crystal; space group; theory; remark; formation energy per atom [eV/atom]
Cs3TiF6; I4/mmm; SevenNet-l3i5+D3(BJ) (machine-learned potential); -; -3.07
rhombohedral P2ScTi; R-3m; GGA-PBEsol; -; -1.36
monoclinic N2OTi3; C2/m; r²SCAN; -; -2.22
orthorhombic AsBi2Zr3; Cmcm; DFT-LDA; doubtful: it includes the strain energy of another functional's geometry; -0.70
C2H8CdI2N4S2; P21/c; r2SCAN+rVV10; doubtful: it includes the strain energy of another functional's geometry; -0.41
orthorhombic Co2CuPt; Pmmm; HSE; doubtful: it includes the strain energy of another functional's geometry; -0.16
monoclinic BiCdTl3; P2_1/m; SevenNet-l3i5 (machine-learned potential); -; -0.01
orthorhombic BiO5Sr2Tl; Immm; LAK; -; -1.95
tetragonal CsIrO4Rb2; I-4m2; LAK; doubtful: it includes the strain energy of another functional's geometry; -1.47
tetragonal HgPbSe; P4/nmm; DFT-LDA; doubtful: it includes the strain energy of another functional's geometry; -0.30
monoclinic Ag2GeSe2Te2Zn; C2; r²SCAN; -; -0.27
tetragonal Bi2O2Pb5; P4/mmm; DFT-LDA; doubtful: it includes the strain energy of another functional's geometry; -0.44
tetragonal Al8CuPt3Ru4; I4/mmm; r²SCAN; -; -0.91
rhombohedral BrH2La; R-3m; HSE06+D3(BJ); doubtful: it includes the strain energy of another functional's geometry; -1.36
Cd3Hg5Te8; R3m; PET-MAD-S 1.6 (machine-learned potential); -; -0.35
rhombohedral Co9Hf2Lu; R-3m; GGA-PBEsol; -; -0.30
Hf2RuAl3; P63/mmc; r²SCAN; -; -0.65
ZrTi2S; Cmcm; PET-OMat-S (machine-learned potential); -; -0.89
orthorhombic As6Hf2Mo; C222; optB88-vdW; doubtful: it includes the strain energy of another functional's geometry; -0.28
Zn2CrSe4; P-42m; r2SCAN+rVV10; -; -0.52
rhombohedral CdLaPTe; R-3m; vdW-DF; -; -0.94
cubic As2ClFH8; F-43m; RPA@r2SCAN; -; -0.15
TiV3Cr8; P-4m2; vdW-DF-C09; doubtful: it includes the strain energy of another functional's geometry; 0.00
orthorhombic CoGa4IrSc2; Amm2; WC; doubtful: it includes the strain energy of another functional's geometry; -0.65